Computed values

When gaseous VCl3(NEt2) (name: trichloro(diethylamido)vanadium) is calculated with G0W0@ωB97X-D3(BJ)//ωB97X-D3(BJ) (remark: not checked against measurements), the binding energy of occupied level 13 (counted from the highest, with levels of like energy grouped) is 13.1 eV, the binding energy of occupied level 14 (counted from the highest, with levels of like energy grouped) is 13.1 eV, the binding energy of occupied level 15 (counted from the highest, with levels of like energy grouped) is 13.7 eV, the binding energy of occupied level 16 (counted from the highest, with levels of like energy grouped) is 14.0 eV, the binding energy of occupied level 17 (counted from the highest, with levels of like energy grouped) is 15.0 eV and the binding energy of occupied level 18 (counted from the highest, with levels of like energy grouped) is 15.6 eV. When gaseous PdCp (name: (cyclopentadienyl)palladium) is calculated with G0W0@ωB97X-D3(BJ)//ωB97X-D3(BJ) (remark: not checked against measurements; a structure keeps a stray imaginary mode), the binding energy of occupied level 13 (counted from the highest, with levels of like energy grouped) is 13.1 eV, the binding energy of occupied level 14 (counted from the highest, with levels of like energy grouped) is 13.4 eV, the binding energy of occupied level 15 (counted from the highest, with levels of like energy grouped) is 13.7 eV, the binding energy of occupied level 16 (counted from the highest, with levels of like energy grouped) is 17.3 eV, the binding energy of occupied level 17 (counted from the highest, with levels of like energy grouped) is 17.7 eV and the binding energy of occupied level 18 (counted from the highest, with levels of like energy grouped) is 22.2 eV. We ran G0W0@ωB97X-D3(BJ)//ωB97X-D3(BJ) on gaseous RhCl(OH) (name: chloro(hydroxo)rhodium) (remark: not checked against measurements) and found that its binding energy of occupied level 13 (counted from the highest, with levels of like energy grouped) is 14.6 eV, its binding energy of occupied level 14 (counted from the highest, with levels of like energy grouped) is 17.2 eV, its binding energy of occupied level 15 (counted from the highest, with levels of like energy grouped) is 17.8 eV, its binding energy of occupied level 16 (counted from the highest, with levels of like energy grouped) is 24.4 eV, its binding energy of occupied level 17 (counted from the highest, with levels of like energy grouped) is 30.3 eV and its binding energy of occupied level 18 (counted from the highest, with levels of like energy grouped) is 31.1 eV. We ran G0W0@ωB97X-D3(BJ)//ωB97X-D3(BJ) on gaseous MoI5 (name: molybdenum pentaiodide) (remark: not checked against measurements) and found that its binding energy of occupied level 13 (counted from the highest, with levels of like energy grouped) is 12.4 eV, its binding energy of occupied level 14 (counted from the highest, with levels of like energy grouped) is 12.4 eV, its binding energy of occupied level 15 (counted from the highest, with levels of like energy grouped) is 20.7 eV, its binding energy of occupied level 16 (counted from the highest, with levels of like energy grouped) is 21.4 eV and its binding energy of occupied level 17 (counted from the highest, with levels of like energy grouped) is 21.9 eV. We ran G0W0@ωB97X-D3(BJ)//ωB97X-D3(BJ) on gaseous PhPO3H2 (name: phenylphosphonic acid) and found that its binding energy of occupied level 13 (counted from the highest, with levels of like energy grouped) is 15.7 eV, its binding energy of occupied level 14 (counted from the highest, with levels of like energy grouped) is 16.5 eV, its binding energy of occupied level 15 (counted from the highest, with levels of like energy grouped) is 17.7 eV, its binding energy of occupied level 16 (counted from the highest, with levels of like energy grouped) is 18.7 eV and its binding energy of occupied level 17 (counted from the highest, with levels of like energy grouped) is 19.7 eV. We ran G0W0@ωB97X-D3(BJ)//ωB97X-D3(BJ) on gaseous HfH(iPr)3 (name: hydridotriisopropylhafnium) (remark: not checked against measurements) and found that its binding energy of occupied level 13 (counted from the highest, with levels of like energy grouped) is 18.6 eV, its binding energy of occupied level 14 (counted from the highest, with levels of like energy grouped) is 18.9 eV, its binding energy of occupied level 15 (counted from the highest, with levels of like energy grouped) is 22.3 eV and its binding energy of occupied level 16 (counted from the highest, with levels of like energy grouped) is 24.4 eV. We ran G0W0@ωB97X-D3(BJ)//ωB97X-D3(BJ) on gaseous ReO2(OH) (name: hydroxodioxorhenium) (remark: not checked against measurements) and found that its binding energy of occupied level 13 (counted from the highest, with levels of like energy grouped) is 32.6 eV. When gaseous MoSF2 (name: difluorosulfidomolybdenum) is calculated with G0W0@ωB97X-D3(BJ)//ωB97X-D3(BJ) (remark: not checked against measurements), the binding energy of occupied level 13 (counted from the highest, with levels of like energy grouped) is 35.8 eV. When gaseous InMe(OSiH3) (name: methyl(siloxo)indium) is calculated with G0W0@ωB97X-D3(BJ)//ωB97X-D3(BJ) (remark: not checked against measurements), the binding energy of occupied level 13 (counted from the highest, with levels of like energy grouped) is 22.2 eV, the binding energy of occupied level 14 (counted from the highest, with levels of like energy grouped) is 24.5 eV, the binding energy of occupied level 15 (counted from the highest, with levels of like energy grouped) is 24.8 eV, the binding energy of occupied level 16 (counted from the highest, with levels of like energy grouped) is 24.9 eV and the binding energy of occupied level 17 (counted from the highest, with levels of like energy grouped) is 28.8 eV. When gaseous EtCpH (name: 1-ethylcyclopentadiene) is calculated with G0W0@ωB97X-D3(BJ)//ωB97X-D3(BJ), the binding energy of occupied level 13 (counted from the highest, with levels of like energy grouped) is 17.3 eV and the binding energy of occupied level 14 (counted from the highest, with levels of like energy grouped) is 18.1 eV. We ran G0W0@ωB97X-D3(BJ)//ωB97X-D3(BJ) on gaseous MoO(NMe2) (name: (dimethylamido)oxomolybdenum) (remark: not checked against measurements) and found that its binding energy of occupied level 13 (counted from the highest, with levels of like energy grouped) is 13.2 eV, its binding energy of occupied level 14 (counted from the highest, with levels of like energy grouped) is 13.8 eV, its binding energy of occupied level 15 (counted from the highest, with levels of like energy grouped) is 14.5 eV, its binding energy of occupied level 16 (counted from the highest, with levels of like energy grouped) is 15.8 eV, its binding energy of occupied level 17 (counted from the highest, with levels of like energy grouped) is 16.1 eV and its binding energy of occupied level 18 (counted from the highest, with levels of like energy grouped) is 16.5 eV. When gaseous LaH(iPr)2 (name: hydridodiisopropyllanthanum) is calculated with G0W0@ωB97X-D3(BJ)//ωB97X-D3(BJ) (remark: not checked against measurements), the binding energy of occupied level 13 (counted from the highest, with levels of like energy grouped) is 23.3 eV, the binding energy of occupied level 14 (counted from the highest, with levels of like energy grouped) is 24.0 eV, the binding energy of occupied level 15 (counted from the highest, with levels of like energy grouped) is 25.0 eV and the binding energy of occupied level 16 (counted from the highest, with levels of like energy grouped) is 25.7 eV. We ran G0W0@ωB97X-D3(BJ)//ωB97X-D3(BJ) on gaseous TiCp(NMe2)3 (name: (cyclopentadienyl)tris(dimethylamido)titanium) (remark: not checked against measurements) and found that its binding energy of occupied level 13 (counted from the highest, with levels of like energy grouped) is 15.2 eV, its binding energy of occupied level 14 (counted from the highest, with levels of like energy grouped) is 15.5 eV, its binding energy of occupied level 15 (counted from the highest, with levels of like energy grouped) is 17.4 eV, its binding energy of occupied level 16 (counted from the highest, with levels of like energy grouped) is 17.8 eV, its binding energy of occupied level 17 (counted from the highest, with levels of like energy grouped) is 19.4 eV and its binding energy of occupied level 18 (counted from the highest, with levels of like energy grouped) is 22.3 eV. We ran G0W0@ωB97X-D3(BJ)//ωB97X-D3(BJ) on gaseous Si(NMe2)3(OiPr) (name: tris(dimethylamino)(isopropoxy)silane) and found that its binding energy of occupied level 13 (counted from the highest, with levels of like energy grouped) is 15.5 eV, its binding energy of occupied level 14 (counted from the highest, with levels of like energy grouped) is 16.1 eV, its binding energy of occupied level 15 (counted from the highest, with levels of like energy grouped) is 16.5 eV, its binding energy of occupied level 16 (counted from the highest, with levels of like energy grouped) is 17.5 eV and its binding energy of occupied level 17 (counted from the highest, with levels of like energy grouped) is 19.3 eV. We ran G0W0@ωB97X-D3(BJ)//ωB97X-D3(BJ) on gaseous C7F8 (name: octafluorotoluene) and found that its binding energy of occupied level 13 (counted from the highest, with levels of like energy grouped) is 19.4 eV.